Calculated properties

[r2SCAN-D4//ωB97X-D3(BJ)] gaseous ScH(NHMe)2, name: hydridobis(methylamido)scandium (remark: not checked against measurements): vertical ionization energy = 7.91 eV, adiabatic ionization energy (the cation is rearranged) = 6.48 eV, adiabatic electron affinity = 0.36 eV, anion vertical detachment energy = 0.63 eV
[PBE0-D3(BJ)//ωB97X-D3(BJ)] gaseous SnCp, name: (cyclopentadienyl)tin (remark: not checked against measurements): vertical ionization energy = 5.81 eV, adiabatic ionization energy = 5.15 eV, vertical electron affinity = 0.40 eV, adiabatic electron affinity (the anion is rearranged) = 0.86 eV, anion vertical detachment energy (the anion is rearranged) = 1.23 eV
[B2GP-PLYP-D3(BJ)//ωB97X-D3(BJ)] gaseous AlMe(NEtMe), name: (ethylmethylamido)(methyl)aluminium (remark: not checked against measurements): vertical ionization energy = 7.04 eV, adiabatic ionization energy = 5.88 eV, vertical electron affinity = 0.58 eV, adiabatic electron affinity = 0.92 eV, anion vertical detachment energy = 1.17 eV
[B2GP-PLYP-D3(BJ)//ωB97X-D3(BJ)] gaseous SiCpH, name: (cyclopentadienyl)hydridosilicon (remark: not checked against measurements): vertical ionization energy = 8.28 eV, adiabatic ionization energy = 7.44 eV, vertical electron affinity = 0.07 eV, adiabatic electron affinity (the anion is rearranged) = 0.49 eV, anion vertical detachment energy (the anion is rearranged) = 1.10 eV
[B2GP-PLYP-D3(BJ)//ωB97X-D3(BJ)] gaseous SiH2Et, name: ethyldihydridosilicon (remark: not checked against measurements): vertical ionization energy = 8.00 eV, adiabatic ionization energy = 7.06 eV, vertical electron affinity = 0.56 eV, anion vertical detachment energy = 1.57 eV
[B2GP-PLYP-D3(BJ)//ωB97X-D3(BJ)] gaseous Ti(NH2)3(NMe2), name: triamido(dimethylamido)titanium (remark: not checked against measurements): vertical ionization energy = 8.16 eV, adiabatic ionization energy = 7.17 eV, adiabatic electron affinity = 0.07 eV, anion vertical detachment energy = 0.60 eV
[CCSD(T)//ωB97X-D3(BJ)] gaseous TiS, name: titanium monosulfide (remark: not checked against measurements; spin-contaminated): vertical ionization energy = 7.00 eV, vertical electron affinity = 1.46 eV
[CCSD(T)//ωB97X-D3(BJ)] gaseous NbO(NH2), name: amidooxoniobium (remark: not checked against measurements): vertical ionization energy = 7.00 eV, adiabatic ionization energy = 6.77 eV, vertical electron affinity = 0.97 eV
[B2GP-PLYP-D3(BJ)//ωB97X-D3(BJ)] gaseous Zr(NMe2)(OH)2, name: (dimethylamido)dihydroxozirconium (remark: not checked against measurements): vertical ionization energy = 5.92 eV, adiabatic ionization energy = 5.83 eV, vertical electron affinity = 0.17 eV
[ωB97M-V//ωB97X-D3(BJ)] gaseous PtF2, name: platinum difluoride (remark: not checked against measurements): vertical ionization energy = 11.46 eV, adiabatic ionization energy = 11.37 eV, vertical electron affinity = 2.91 eV, adiabatic electron affinity = 3.16 eV, anion vertical detachment energy = 3.37 eV
[B2GP-PLYP-D3(BJ)//ωB97X-D3(BJ)] gaseous MoCl5(NHMe2), name: pentachloro(dimethylamine)molybdenum (remark: not checked against measurements): vertical ionization energy = 8.18 eV, vertical electron affinity = 3.26 eV, adiabatic electron affinity = 3.66 eV, anion vertical detachment energy = 3.79 eV
[r2SCAN-D4//ωB97X-D3(BJ)] gaseous GeClBr3, name: tribromochlorogermane (remark: this method's mean absolute error is over its lab check's limit): vertical ionization energy = 10.27 eV
[B2GP-PLYP-D3(BJ)//ωB97X-D3(BJ)] gaseous SiFClBr, name: bromochlorofluorosilyl radical (remark: not checked against measurements): vertical ionization energy = 9.29 eV, vertical electron affinity = 1.83 eV, adiabatic electron affinity = 2.82 eV, anion vertical detachment energy = 3.64 eV
[ωB97M-V//ωB97X-D3(BJ)] gaseous WOBr2, name: dibromooxotungsten (remark: not checked against measurements; a ground state's spin is unsure): vertical ionization energy = 8.87 eV, adiabatic ionization energy = 8.62 eV, vertical electron affinity = 2.01 eV, adiabatic electron affinity = 2.07 eV
[ωB97M-V//ωB97X-D3(BJ)] gaseous SrH2, name: strontium dihydride (remark: not checked against measurements): vertical ionization energy = 7.79 eV, adiabatic ionization energy (the cation is rearranged) = 5.52 eV, vertical electron affinity = 0.44 eV, adiabatic electron affinity = 0.54 eV, anion vertical detachment energy = 0.62 eV
[ωB97M-V//ωB97X-D3(BJ)] gaseous SnCl2(PMe3), name: dichloro(trimethylphosphine)tin (remark: not checked against measurements): vertical ionization energy = 8.39 eV, adiabatic ionization energy = 7.94 eV, adiabatic electron affinity = 0.78 eV, anion vertical detachment energy = 2.10 eV